PBE run on monoclinic GeSi2O6 (C2, no. 5), gallium incorporated on the germanium sublattice (GaGe), 1 out of 4 (remark: doubtful: it includes the strain energy of another functional's geometry) finished: substitution energy = 1.94 eV
PW91 run on CuAu-I GaAlAs2, germanium incorporated on the arsenic sublattice (GeAs), 1 out of 16 (remark: doubtful: it includes the strain energy of another functional's geometry) finished: substitution energy = 1.44 eV
PET-OMAD-S (machine-learned potential) run on β-gallium mononitride, arsenic incorporated on the nitrogen sublattice (AsN), 1 out of 27 finished: substitution energy = 3.37 eV
PBE run on rhombohedral CoNiGe2Si2 (R3m, no. 160), aluminum incorporated on the cobalt sublattice (AlCo), 1 out of 4 (remark: doubtful: it includes the strain energy of another functional's geometry) finished: substitution energy = 2.08 eV
RPBE run on hieratite (K2SiF6), Rb substituting for K, 1 in 8 finished: substitution energy = 0.02 eV
PBE run on Al2SbAs (P-4m2), Ge substituting for As, 1 in 8 finished: substitution energy = 1.39 eV
PBE run on trigonal Nb2WCN2 (P3m1, no. 156), phosphorus incorporated on the nitrogen sublattice (PN) (next to 6 Nb), 1 out of 8 (remark: doubtful: it includes the strain energy of another functional's geometry) finished: substitution energy = 2.60 eV
PBE+D3 run on Al2NP (R3m), Si substituting for P, 1 in 7 (remark: doubtful: it includes the strain energy of another functional's geometry) finished: substitution energy = 2.23 eV
MACE-MPA-0 (machine-learned potential) run on orthorhombic HfSiO4 (hafnium(IV) silicate) (Cmmm, no. 65), silver incorporated on the silicon sublattice (AgSi), 1 out of 4 finished: substitution energy = 8.25 eV
PBEsol run on Cd3Se2Te (P21), Sb substituting for Se (site 1 of 2), 1 in 8 finished: substitution energy = 2.03 eV
PBEsol run on tetragonal CaGeN2 (I-42d, no. 122), gallium incorporated on the germanium sublattice (GaGe), 1 out of 8 finished: substitution energy = 1.44 eV
PBE+D3(BJ) run on Mo2Se3Te (P3m1), As substituting for Se (site 1 of 3), under -3% of biaxial strain in the (0001) plane, 1 in 12 finished: substitution energy = 1.39 eV
r²SCAN run on rhombohedral elemental antimony, silicon at a substitutional site (SiSb), 1 out of 32 finished: substitution energy = 0.76 eV
r2SCAN+rVV10 run on WIr3O8 (Cmmm), As substituting for O (site 1 of 3), 1 in 16 (remark: doubtful: it includes the strain energy of another functional's geometry) finished: substitution energy = 3.39 eV
r²SCAN run on T2-MgAl2C2 (P-3m1), Pb substituting for Al, 1 in 12 (remark: doubtful: it includes the strain energy of another functional's geometry) finished: substitution energy = 6.02 eV
PBE run on hexagonal MoRu (P-6m2, no. 187), iron incorporated on the ruthenium sublattice (FeRu), 1 out of 18 finished: substitution energy = 0.51 eV
r²SCAN run on rhombohedral LuScPt2Bi2 (R3m, no. 160), gold incorporated on the platinum sublattice (AuPt) (next to 4 Bi, 3 Lu and 1 Sc), 1 out of 8 finished: substitution energy = 1.62 eV
SevenNet-0 (machine-learned potential) run on tetragonal Ga2AlN3 (I-4m2, no. 119), tin incorporated on the aluminum sublattice (SnAl), 1 out of 5 finished: substitution energy = 3.68 eV
r²SCAN run on epsilon-FeSi (P213), As substituting for Si, 1 in 16 (remark: doubtful: the cells may be in different spin or electronic states, so their differences needn't come from the stated change) finished: substitution energy = 0.96 eV
PBEsol run on scheelite-type lead tungsten oxide (I41/a, no. 88), phosphorus incorporated on the oxygen sublattice (PO), 1 out of 16 finished: substitution energy = 5.63 eV
PBEsol run on CuCo2BiO4 (P-1), Mn substituting for Cu, 1 in 4 finished: substitution energy = -0.37 eV
PET-OMat-S (machine-learned potential) run on GeCS4 (I-4), In substituting for Ge, 1 in 5 finished: substitution energy = 0.00 eV
LDA run on Si3C2Ge (I-4m2), N substituting for C, 1 in 10 (remark: doubtful: it includes the strain energy of another functional's geometry) finished: substitution energy = -0.76 eV
r²SCAN run on marcasite-type osmium diantimonide, niobium incorporated on the osmium sublattice (NbOs), 1 out of 8 finished: substitution energy = 0.68 eV